Calculated properties

hexagonal Ho₄PbC₃ (space group P6₃/mmc) | DFT-r2SCAN (remark: 4f moments left out) | magnetic moment: 0.00 μB per atom
orthorhombic Pd₅CuBi₂ (space group Pmma) | DFT-r2SCAN | atomic volume: 17.1 A^3/atom
orthorhombic Er₅Bi₂ (0 1 0) surface (space group Cmcm) | r2SCAN+rVV10 | γ_surf: 0.88 J/m2
Mg4VO5 (space group C2/m), temperature: 300 | Boltzmann equation in the hybrid HSE06 | avg. phonon linewidth/frequency (300 K, BTE, HSE06): 0.75 % | fractional contribution of the wave-like channel to κph at T = 300 K (BTE, HSE06 force constants): 2.05 %